Computed values

Crystal, Case, Theory, Remark, Initial-state Ga 1s binding-energy shift (relative to its element's mean in the defect-free film) [eV], Initial-state Ga 1s binding-energy shift (relative to the same atom without the defect) [eV]
amorphous In-Ga-O with In:Ga = 3:1, "Ga atom (with a share of the trapped electrons; neighbours O at 1.91, 1.94 and 2.02 Å; nearest metal In at 2.91 Å; 1.58 Å from the defect) at an O vacancy (charge 0; the missing O was bonded to 2 In and 1 Ga; nearest metals Ga at 1.6 Å, In at 2.2 Å, In at 2.6 Å, Ga at 3.0 Å and In at 3.6 Å)", r2SCAN, not checked against measurements; a learned potential made the glass; with the core hole its sign may differ, 0.25, 0.18
low-density a-InGaZnO₄ model with ρ = 5.24 g·cm⁻³, "Ga atom (bonded to 4 O; 3.71 Å from the defect) at interstitial H (charge -1; as H on metal; nearest metals In at 1.7 Å, Ga at 2.7 Å, Zn at 3.0 Å, Zn at 3.3 Å and Ga at 3.5 Å)", r2SCAN, "not checked against measurements; a learned potential made the glass; usually not the lowest form at this charge; without the cell's charged background, about 0.2 eV higher per unit of positive charge; with the core hole its sign may differ", 0.28, 0.05
amorphous InGaZnO_x (In/Ga/Zn molar ratio 2/1/2), "Ga atom (bonded to 5 O; 3.20 Å from the defect) at an O vacancy (charge 0; the missing O was bonded to 1 In and 2 Ga; nearest metals Ga at 1.6 Å, Ga at 1.6 Å, In at 2.7 Å, Ga at 3.2 Å and Zn at 3.3 Å)", r2SCAN, not checked against measurements; a learned potential made the glass; with the core hole its sign may differ, -0.32, 0.00
amorphous Ga-Zn-O with Ga:Zn = 2:1, "Ga atom (neighbours O at 1.84, 1.85, 1.89, 1.95 and 2.28 Å; nearest metal Ga at 2.90 Å; 2.37 Å from the defect) at interstitial H (charge +1; as a hydroxyl; nearest metals Ga at 2.4 Å, Zn at 2.5 Å, Zn at 2.5 Å, Ga at 2.7 Å and Ga at 2.8 Å)", r2SCAN, "not checked against measurements; a learned potential made the glass; without the cell's charged background, about 0.2 eV higher per unit of positive charge; with the core hole its sign may differ", 0.69, 0.65
amorphous InGaZnO_x (In/Ga/Zn molar ratio 1/3/2), "Ga atom (bonded to 4 O; 2.10 Å from the defect) at an O vacancy (charge +2; the missing O was bonded to 2 In, 1 Ga and 1 Zn; nearest metals Ga at 2.1 Å, In at 2.3 Å, Zn at 2.5 Å, In at 2.7 Å and Ga at 3.6 Å)", r2SCAN, "not checked against measurements; a learned potential made the glass; includes a lasting rearrangement of the glass; without the cell's charged background, about 0.2 eV higher per unit of positive charge; with the core hole its sign may differ", 0.24, 0.64
amorphous InGaZnO_x (In/Ga/Zn molar ratio 1/1/2), "Ga atom (bonded to 4 O; 3.87 Å from the defect) at an O vacancy (charge +2; the missing O was bonded to 1 In, 1 Ga and 2 Zn; nearest metals Zn at 2.4 Å, In at 2.5 Å, Zn at 2.7 Å, Zn at 2.9 Å and Ga at 3.0 Å)", r2SCAN, "not checked against measurements; a learned potential made the glass; includes a lasting rearrangement of the glass; without the cell's charged background, about 0.2 eV higher per unit of positive charge; with the core hole its sign may differ", 0.03, -0.07
amorphous InGaZnO_x (In/Ga/Zn molar ratio 1/2/1), "Ga atom (bonded to 4 O; 3.76 Å from the defect) at an O vacancy holding one H (charge -1; as H on metal; the missing O was bonded to 3 Ga; nearest metals In at 1.6 Å, Zn at 1.7 Å, In at 2.6 Å, Ga at 2.7 Å and Zn at 3.9 Å)", r2SCAN, "not checked against measurements; a learned potential made the glass; metals trap two of the electrons, and in HSE06 such forms are almost never as stable as charge +1; without the cell's charged background, about 0.2 eV higher per unit of positive charge; with the core hole its sign may differ", 0.20, -0.04
amorphous In-Ga-O with In:Ga = 1:1, "Ga atom (bonded to 5 O; 3.96 Å from the defect) at interstitial H (charge -1; as H on metal; nearest metals Ga at 1.7 Å, In at 2.0 Å, In at 2.7 Å, Ga at 3.0 Å and In at 3.6 Å)", r2SCAN, "not checked against measurements; a learned potential made the glass; usually not the lowest form at this charge; without the cell's charged background, about 0.2 eV higher per unit of positive charge; with the core hole its sign may differ", -0.20, 0.08
amorphous-phase Ga₂O₃, "Ga atom (bonded to 4 O; 3.54 Å from the defect) at an O vacancy holding two H (charge +2; as one H on metal and a hydroxyl; the missing O was bonded to 3 Ga; nearest metals Ga at 1.8 Å, Ga at 1.9 Å, Ga at 2.4 Å, Ga at 3.1 Å and Ga at 3.5 Å)", r2SCAN, "not checked against measurements; a learned potential made the glass; without the cell's charged background, about 0.2 eV higher per unit of positive charge; with the core hole its sign may differ", 0.35, -0.02
amorphous In-Ga-Zn oxide (In:Ga:Zn = 1:3:6), "Ga atom (bonded to 4 O; 2.73 Å from the defect) (the higher in shift of 2 such) at an O vacancy holding two H (charge +2; as one H on metal and a hydroxyl; the missing O was bonded to 1 Ga and 3 Zn; nearest metals Ga at 1.7 Å, Zn at 2.0 Å, Zn at 2.1 Å, Zn at 2.4 Å and Ga at 3.3 Å)", r2SCAN, "not checked against measurements; a learned potential made the glass; includes a lasting rearrangement of the glass; without the cell's charged background, about 0.2 eV higher per unit of positive charge; with the core hole its sign may differ", 0.45, 0.07
amorphous InGaZnO_x (In/Ga/Zn molar ratio 1/4/1), "Ga atom (bonded to 4 O; 3.28 Å from the defect) at an O vacancy (charge 0; the missing O was bonded to 1 In and 2 Ga; nearest metals In at 1.1 Å, Ga at 1.5 Å, Ga at 3.2 Å, Ga at 3.3 Å and Ga at 3.4 Å)", r2SCAN, not checked against measurements; a learned potential made the glass; includes a lasting rearrangement of the glass; with the core hole its sign may differ, 0.14, -0.15
amorphous Ga-Zn-O with Ga:Zn = 1:1, "Ga atom (bonded to 4 O; 3.86 Å from the defect) at an O vacancy holding two H (charge +2; as one H on metal and a hydroxyl; the missing O was bonded to 2 Ga and 1 Zn; nearest metals Ga at 1.7 Å, Ga at 2.1 Å, Zn at 2.2 Å, Zn at 3.3 Å and Zn at 3.5 Å)", r2SCAN, "not checked against measurements; a learned potential made the glass; without the cell's charged background, about 0.2 eV higher per unit of positive charge; with the core hole its sign may differ", 0.26, -0.09
amorphous In-Ga-Zn oxide (In:Ga:Zn = 2:3:1), "Ga atom (bonded to 4 O; 3.70 Å from the defect) at interstitial H (charge +1; as a hydroxyl; nearest metals Ga at 2.6 Å, Zn at 2.6 Å, Ga at 2.6 Å, Ga at 2.9 Å and Ga at 3.3 Å)", r2SCAN, "not checked against measurements; a learned potential made the glass; without the cell's charged background, about 0.2 eV higher per unit of positive charge; with the core hole its sign may differ", 0.22, 0.08
amorphous In-Ga-Zn oxide (In:Ga:Zn = 2:1:1), "Ga atom (bonded to 4 O; 2.91 Å from the defect) at interstitial H (charge +1; as a hydroxyl; nearest metals Ga at 2.4 Å, In at 2.7 Å, In at 2.8 Å, Ga at 2.9 Å and Zn at 3.0 Å)", r2SCAN, "not checked against measurements; a learned potential made the glass; without the cell's charged background, about 0.2 eV higher per unit of positive charge; with the core hole its sign may differ", 0.29, 0.10
amorphous In-Ga-O with In:Ga = 1:2, "Ga atom (bonded to 4 O; 3.59 Å from the defect) at an O vacancy holding two H (charge +2; as one H on metal and a hydroxyl; the missing O was bonded to 4 Ga; nearest metals Ga at 1.8 Å, Ga at 2.0 Å, Ga at 2.2 Å, Ga at 2.2 Å and Ga at 3.3 Å)", r2SCAN, "not checked against measurements; a learned potential made the glass; without the cell's charged background, about 0.2 eV higher per unit of positive charge; with the core hole its sign may differ", -0.14, 0.29
amorphous InGaZnO_x (In/Ga/Zn molar ratio 3/2/1), "Ga atom (bonded to 5 O; 3.98 Å from the defect) at interstitial H (charge +1; as a hydroxyl; nearest metals In at 2.4 Å, In at 2.6 Å, Ga at 2.6 Å, Ga at 2.6 Å and Zn at 2.7 Å)", r2SCAN, "not checked against measurements; a learned potential made the glass; without the cell's charged background, about 0.2 eV higher per unit of positive charge; with the core hole its sign may differ", 0.00, 0.03